First-principles data

the reaction C2H5* + O* → CH3CH* + OH* on Ru(0001)
functional: rev-vdW-DF2
r(C···H) of the scissile bond in the transition structure: 1.55 Å
TS H···O distance (bond formation): 1.29 Å
abs(ν_imag) at the TS, rigid slab: 1509 cm^-1
q_ads(TS), net Bader charge: -0.98 e
ZPE(TS) − ZPE(reactant state): -0.15 eV

bond scission of adsorbed CH3NCH that gives CH3NC* and H* on copper (111)
functional: rev-vdW-DF2
r(C···H) of the scissile bond in the transition structure: 1.35 Å
abs(ν_imag) at the TS, rigid slab: 343 cm^-1
q_ads(TS), net Bader charge: -0.38 e
ZPE(TS) − ZPE(reactant state): -0.18 eV

the reaction CH3OH* → CH2OH* + H* on Rh(111)
functional: rev-vdW-DF2
r(C···H) of the scissile bond in the transition structure: 1.47 Å
abs(ν_imag) at the TS, rigid slab: 918 cm^-1
q_ads(TS), net Bader charge: 0.02 e
ZPE(TS) − ZPE(reactant state): -0.17 eV

the reaction CHCH(O)CHC* → CCHCH(C)O* + H* on Ir(111)
functional: rev-vdW-DF2
r(C···H) of the scissile bond in the transition structure: 1.44 Å
abs(ν_imag) at the TS, rigid slab: 726 cm^-1
q_ads(TS), net Bader charge: -0.95 e
ZPE(TS) − ZPE(reactant state): -0.14 eV

bond scission of adsorbed CH2CHCCH that gives CHCHCCH* and H* on molybdenum (110)
functional: rev-vdW-DF2
r(C···H) of the scissile bond in the transition structure: 1.61 Å
abs(ν_imag) at the TS, rigid slab: 1021 cm^-1
q_ads(TS), net Bader charge: -1.76 e
ZPE(TS) − ZPE(reactant state): -0.15 eV

reaction cyclo[CH2CHCHCHCHCH]* → C6H6* + H* on Al-terminated Al3Ti(110)
functional: rev-vdW-DF2
r(C···H) of the scissile bond in the transition structure: 1.55 Å
abs(ν_imag) at the TS, rigid slab: 973 cm^-1
q_ads(TS), net Bader charge: -0.65 e
ZPE(TS) − ZPE(reactant state): -0.20 eV